Within TPSS, Cd4S2TeSe (Amm2) (remark: doubtful: it includes the strain energy of another functional's geometry) is found to have a ΔE relative to the Pm ordered structure (46% unlike pairs) of 12.05 meV atom⁻¹.

Within PBEsol, monoclinic ordered MgS0.25Se0.25Te0.5 (Pm, monoclinic) (Pm ordered phase, 62% dissimilar pairs) is found to have a ΔE relative to the Pm ordered structure (46% unlike pairs) of -19.52 meV atom⁻¹.

monoclinic ordered InP0.375As0.625 (Pm, monoclinic) (Pm ordered phase, 54% dissimilar pairs) was studied in GFN1-xTB (tight binding), where its ΔE relative to the Pm ordered structure (46% unlike pairs) equals -2.346 meV atom⁻¹.

Cd8Se3Te5 (Pm) (Pm order with 33% unlike pairs) was studied in LDA, where its ΔE relative to the Pm ordered structure (46% unlike pairs) equals -0.574 meV atom⁻¹.